cotunnite lead chloride, (001) surface, 10.0 Å slab | HSE06 hybrid DFT | calculated band gap: 3.79 eV; vs measured: bulk PbCl2 (orthorhombic, Pnma): band gap 4.88 eV (298 K)
Cs2K3CuBi2 (R3m) | DFT (PBEsol) | bulk modulus: 14 GPa
LaVO4 (P21/c), Ti substituting for V, 1 in 4 | DD-r²SCANH | calculated gap between filled and empty levels: 3.527 eV | net spin moment of the cell: 1 μB | largest spin moment on one atom: 0.771 μB
NiAl8 (I4/mmm), neutral Al vacancy (next to 11 Al and 1 Ni), 27-atom cell | vdW-DF-cx | density of states within about 0.4 eV of the Fermi level: 0.451 states/eV per atom
Nb3MoCo4Si4 (Pm) | r2SCAN meta-GGA | formation energy: -0.63 eV per atom
orthorhombic Ti$_{3}$Nb$_{3}$Rh$_{4}$Cu$_{4}$Al$_{2}$ (Fmm2, #42) | DFT (PBEsol) | volume: 14.4 Å³ per atom
tetragonal Hf$_{2}$Zr$_{2}$NbN$_{5}$ (I4mm, #107), P$_{\mathrm{N}}$ center (next to 4 Hf and 2 Zr), sublattice concentration 1/25 | PET-OMAD-S (machine-learned potential) | substitution energy: 3.46 eV
trigonal RbNaIrF$_{6}$ (P312, #149), neutral Li$_{\mathrm{i}}$ center, 27-atom host supercell | HSE06 hybrid DFT | calculated widest gap near the Fermi level: 3.274 eV | calculated gap between filled and empty levels: 0.073 eV | net spin moment of the cell: 2 μB | largest spin moment on one atom: 0.424 μB